DFT results

Crystal, Space group, Theory, Remark, Result
P6_3/m Ti3Se4(10-10) grown on F-43m BeSe(110), -, r2SCAN+rVV10, this method failed a lab check: work of separation, ideal work of separation (W_sep) 0.994 J m-2
Th3GeO4, "P4/mmm, No. 123", DFT (PBEsol), -, atomic volume 17 Å^3/atom
Pm-3m MgAg(100) contact on Fm-3m CaO(100), -, r2SCAN+rVV10 with HSE06 band edges, this method failed a lab check: a barrier's change between two metals on one substrate, n-type Schottky barrier 0.492 eV; p-type Schottky barrier 4.82 eV
TiS3 monolayer in contact with Tl(0001), -, r2SCAN+rVV10, -, energy per unit area to separate the interface into unrelaxed slabs 0.568 J m-2; monolayer–substrate separation 3.06 Å; contact work function 3.61 eV; ΔE_vac on adding the sheet 1.32 eV
W7ReC8, "P-6m2, No. 187", r2SCAN meta-GGA, -, atomic volume 10 Å^3/atom
"F-43m ZnSe(110) on Pna21 CdP2(100), fit 2", -, r2SCAN+rVV10 with HSE06 band edges, -, Ev(ZnSe) - Ev(CdP2) -0.893 eV; Ec(ZnSe) - Ec(CdP2) -0.668 eV
Fm-3m TaC(100) contact on Fm-3m SrO(100), -, r2SCAN+rVV10 with HSE06 band edges, this method failed a lab check: a barrier's change between two metals on one substrate, n-type Schottky barrier 1.51 eV; p-type Schottky barrier 3.26 eV
Hf3InO, "Pm-3m, No. 221", r2SCAN meta-GGA, -, magnetic moment per atom 0.0 μB per atom